Simulation summary

crystal  space group  method  refractive index at long wavelengths  electronic permittivity  refractive index at 589 nm  birefringence at long wavelengths  birefringence at 589 nm  onset of direct absorption at 1 per μm [eV]
SrBiO$_3$  R$\bar{3}$  r²SCAN shifted to the HSE06 gap  2.47  6.12  4.30  0.136  1.293  2.09